First-principles data

## a free-standing (010) film of 6 cation layers cut from antipolar orthorhombic (Pbca) ZrO2, indexed on a 10.1 × 5.3 × 5.1 Å cell, with 2 × (O replaced by NH) on each face per 51 Å² cell
r2SCAN+rVV10 results
remark: not checked against measurements
layer-averaged cation Bader charge (cation layer 1 from the surface, mean of top and bottom): 2.56 e
layer-averaged cation Bader charge (cation layer 2 from the surface, mean of top and bottom): 2.65 e
layer-averaged cation Bader charge (cation layer 3 from the surface, mean of top and bottom): 2.68 e

## slab model of the tetragonal Hf0.5Zr0.5O2 (101) surface (P42/nmc, free-standing, 8 cation layers), clean slab, Hf and Zr on alternating planes, indexed to a 3.6 × 3.6 × 5.2 Å bulk cell
r2SCAN+rVV10 results
remark: not checked against measurements
layer-averaged cation Bader charge (cation layer 1 from the surface, mean of top and bottom): 2.67 e
layer-averaged cation Bader charge (cation layer 2 from the surface, mean of top and bottom): 2.69 e
layer-averaged cation Bader charge (cation layer 3 from the surface, mean of top and bottom): 2.68 e
layer-averaged cation Bader charge (cation layer 4 from the surface, mean of top and bottom): 2.68 e

## a free-standing (010) film of 2 cation layers cut from antipolar orthorhombic (Pbca) HfO2, indexed on a 10.0 × 5.2 × 5.0 Å cell, bare
r2SCAN+rVV10 results
remark: not checked against measurements; the film left that phase as it relaxed, and what it became depends on the search
layer-averaged cation Bader charge (cation layer 1 from the surface, mean of top and bottom): 2.56 e

## self-supporting (001)-cut sheet of tetragonal anatase (I41/amd) TiO2 made up of 6 layers of cations, (2×2) surface cell, 3 × (O → NH) substitution per face per 57 Å²
r2SCAN+rVV10 results
remark: not checked against measurements
layer-averaged cation Bader charge (cation layer 1 from the surface, mean of top and bottom): 2.24 e
layer-averaged cation Bader charge (cation layer 2 from the surface, mean of top and bottom): 2.33 e
layer-averaged cation Bader charge (cation layer 3 from the surface, mean of top and bottom): 2.36 e

## unsupported (0001) slab of corundum-type α-Al2O3 (space group R-3c) containing 8 cation layers, indexing cell 4.8 Å × 4.8 Å × 13.0 Å, HCl uptake of 1 per 20 Å² per side
r2SCAN+rVV10 results
remark: not checked against measurements
layer-averaged cation Bader charge (cation layer 1 from the surface, mean of top and bottom): 2.49 e
layer-averaged cation Bader charge (cation layer 2 from the surface, mean of top and bottom): 2.52 e
layer-averaged cation Bader charge (cation layer 3 from the surface, mean of top and bottom): 2.52 e
layer-averaged cation Bader charge (cation layer 4 from the surface, mean of top and bottom): 2.52 e

## (11-20) slab in vacuum with 5 cation layers cleaved from bulk wurtzite AlN (space group P6_3mc), no adsorbates
r2SCAN+rVV10 results
remark: not checked against measurements
layer-averaged cation Bader charge (cation layer 1 from the surface, mean of top and bottom): 2.35 e
layer-averaged cation Bader charge (cation layer 2 from the surface, mean of top and bottom): 2.42 e
layer-averaged cation Bader charge (cation layer 3 from the surface, mean of top and bottom): 2.41 e